Task: estimate the DFT (PBE) result for As3CsCu4 (P4/mmm).
Answer: lattice parameter a 4.119 angstrom and lattice constant c 10.13 angstrom

Q: What does DFT (PBE) give for CSi3 (P2/m)?
A: The crystal density is 2.637 g/cm3, the average distance from each atom to its closest neighbor is 1.959 angstrom, the lattice parameter a is 5.841 angstrom, the cell parameter along the b axis is 3.408 angstrom, the lattice constant c is 6.092 angstrom and the cell angle beta (conventional cell) is 91.73 deg.

Task: estimate the DFT (PBE) result for CoCuInSb (Pmn21).
Answer: lattice parameter a 3.988 angstrom, cell parameter along the b axis 5.101 angstrom and lattice constant c 7.127 angstrom

Task: estimate the DFT (r2SCAN) result for Ti substituting for Zr (6-fold site) in Zr4Ru2N (Fd-3m) (1 in 16).
Answer: energy of substitution -0.36 eV

Q: What does SCAN give for a neutral missing O atom (site 7 of 8) in silicon dioxide (SiO2) (P1) (Si-rich limit, 24-atom supercell) (remark: doubtful: it includes the strain energy of another functional's geometry)?
A: The energy of formation is 1.52 eV.

Task: estimate the DFT (PBE) result for the (100) surface of Li2AgAlN2 (Pmn21) (9.7 Å film) (remark: doubtful: the cells may differ in a second way, such as a distortion that only some of them made, so their differences needn't come from the stated change).
Answer: IP 2.83 eV

Task: estimate the revPBE+D3(BJ) result for a (11-20)-oriented surface of CdMgSe2 (R3m) (8.5 Å thick layer).
Answer: IP 5.97 eV

Task: estimate the DFT (PBE) result for a (11-20)-oriented surface of HgMgS3Zn (P3m1) (4.0 Å thick layer).
Answer: IP 6.02 eV

Q: What does DFT (PBEsol) give for L12-ordered Au3Cu?
A: The density of states within about 0.4 eV of the Fermi energy is 0.296 states/eV per atom.

Q: What does DFT (r2SCAN) give for HfNiSi2 (Pmn2_1) (remark: doubtful: it includes the strain energy of another functional's geometry)?
A: The E_form is -0.56 eV atom⁻¹.

Task: estimate the SevenNet-0 (machine-learned potential) result for a neutral missing Ge atom (site 3 of 3) in Ge3Se2SnTe2 (P1) (32 atoms per supercell, pure elements as reference) (remark: doubtful).
Answer: energy of formation 0.20 eV

Task: estimate the PBE+D3(BJ) result for a neutral missing Ta atom (next to 3 S and 4 Se) in PdS3Se3Ta2 (Cm) (27 atoms per supercell, pure elements as reference).
Answer: energy of formation 5.78 eV

Task: estimate the DFT (PBEsol) result for substitutional B on the C site in CLi (Immm) (1/16 substitution).
Answer: lattice parameter a 3.584 angstrom, cell parameter along the b axis 4.826 angstrom, lattice constant c 5.334 angstrom, mean distance between the dopant and the closest atom 1.373 angstrom and ΔV/V (per-atom volumes) 1.189 %

Q: What does SCAN give for a (110)-oriented surface of Ag3KSe2 (C2/m) (12.7 Å thick layer)?
A: The conduction band minimum below the vacuum level is 3.22 eV.

Task: estimate the DFT (LDA) result for a (010)-oriented surface of MoTi (Cmmm) (11.7 Å thick layer).
Answer: vacuum work function 4.89 eV

Task: estimate the HSE06@PBE result for a (010)-oriented surface of AlAs3Ga3Sb (Cm) (4.1 Å thick layer).
Answer: calculated band gap 2.13 eV

Task: estimate the DFT (PBE) result for a (010)-oriented surface of Al6As3P2Sb (Cm) (6.1 Å thick layer).
Answer: IP 5.30 eV

Task: estimate the DFT (PBEsol) result for Hf3C2N (I4/mmm).
Answer: lattice parameter a 3.229 angstrom and lattice constant c 13.72 angstrom

Task: estimate the DFT (r2SCAN) result for AgHf2Sb3 (P-4m2).
Answer: density of states within about 0.4 eV of the Fermi energy 0.427 states/eV per atom

Task: estimate the DFT (PBE) result for a (110)-oriented surface of BrNb4P (P4mm) (7.1 Å thick layer).
Answer: average distance from each atom to its closest neighbor 2.597 angstrom, z_max − z_min of the slab's atomic positions 6.339 angstrom and minimum distance between any two atoms 2.444 angstrom

Task: estimate the DFT (PBEsol) result for a (010)-oriented surface of AsNb2P (Imm2) (6.8 Å thick layer).
Answer: vacuum work function 4.68 eV

Q: What does hybrid DFT (HSE06) give for Cd3Hg2S5 (R3m)?
A: The calculated largest gap near EF is 1.235 eV and the calculated energy of the lowest unoccupied state relative to the highest occupied state is 1.235 eV.

Task: estimate the PBE+D3(BJ) result for a neutral Ta antisite on the W site in S2Se2TaW (P3m1) (24 atoms per supercell, pure elements as reference).
Answer: energy of formation -0.76 eV

Experiment gives bulk MgTi2O5 (Cmcm) a band gap of 3.6 eV (298 K).
Task: estimate the hybrid DFT (HSE06) result for the (010) surface of karrooite (MgTi2O5) (Cmcm) (9.8 Å film).
Answer: calculated Eg^dir 4.353 eV